Simulation summary

* BeCu₂GeS₄ in I4̄2m: r²SCANh atomic volume 17.1 Å3/atom
* AuBi₁₅Ge₁₆Te₄₈ in C2: r²SCAN+rVV10 elastic shear modulus 12 GPa, elastic modulus (E) 31 GPa
* TiTe₅ in P2/m: r²SCAN+rVV10 net spin moment 0.00 μB/atom
* PrH₂I in R3̄m: the study of doping limits (r²SCAN+rVV10, against HSE06's band edges) n-type dopability limit below the conduction-band minimum (CBM) -0.23 eV, p-type doping limit relative to the valence band maximum 0.84 eV, minimum of the electron and hole doping limits -0.23 eV
* chalcopyrite CdSnP2 in I-42d: DFT-HSE06 calculated smallest direct band-gap energy Eg,dir 1.14 eV [measured: band gap = 1.17 eV (chalcopyrite, 298 K, direct)]
* ZnZr₂ in I4/mmm: DFT-r2SCAN net spin moment 0.00 μB/atom
* NbSc₂N₃ in I4/mmm, (110) face: DFT-r2SCAN (remark: on (110), N next to Nb, H to N) r2SCAN dissociative adsorption energy of NH₃ (adjacent fragments) -0.43 eV
* Sr2CrTaO6 in Fm-3m: DFT-r2SCAN atomic volume 12.3 Å3/atom
* Cu₂PbTe₃ in Imm2: r²SCAN+rVV10 E_f -0.11 eV per atom
* behierite (TaBO₄): DFT-r2SCAN E_f -2.93 eV per atom
* PdTc₂Ti₃ in P4/mmm: DFT-r2SCAN mass density 8.19 g/cm^3, decomposition energy ΔEd (compound minus competing phases) -19 meV/atom, cohesive energy 5.76 eV per atom, electronic DOS g(EF) 0.34 per eV per atom
* Ni₁₆Zr₆Ge₇ in Fm3̄m: DFT-r2SCAN atomic volume 13.3 Å3/atom
* In₂Cu₂Se₃S in C2: the study of doping limits (r²SCAN, against HSE06's band edges) n-type dopability limit below the conduction-band minimum (CBM) -0.23 eV, p-type doping limit relative to the valence band maximum -0.15 eV
* Nb₂CH₂ in P3̄m1: DFT-PBEsol incompressibility 226 GPa
* B-Nb₂O₅, (111) face: the study of adsorption in HSE06 (starting from r²SCAN's structures) adsorption energy E_ads of CO calculated with the HSE06 hybrid functional -0.27 eV
* Ti4TaAl3 in P4/mmm: DFT-r2SCAN atomic volume 16.4 Å3/atom
* InMoZr₂ in P4/mmm: DFT-r2SCAN E_f -0.28 eV per atom
* Cd₈Ag₄La in I4/mmm: r²SCAN+rVV10 E_f -0.18 eV per atom
* Au5Ga2 in C2/c: DFT-r2SCAN mass density 14.72 g/cm^3, cohesive energy 3.34 eV per atom, electronic DOS g(EF) 0.28 per eV per atom
* Ag2SnSe3 in Cc: r²SCAN+rVV10 incompressibility 35 GPa
* MgSiO₃ in C2/c: DFT-r2SCAN E_f -2.93 eV per atom [measured: MgSiO3 (α1): formation enthalpy = -1548.9 kJ/mol (298 K)]
* L12 Ni3Sn in Pm-3m: DFT-r2SCAN E_f -0.13 eV per atom [measured: Ni3Sn (MgCd3 type, P63/mmc): formation enthalpy = -0.267 eV/atom (298 K)]
* Pd₇Fe in Fm3̄m: DFT-r2SCAN incompressibility 187 GPa
* Ba₂GeN in Pnma: DFT-r2SCAN elastic shear modulus 21 GPa, elastic modulus (E) 52 GPa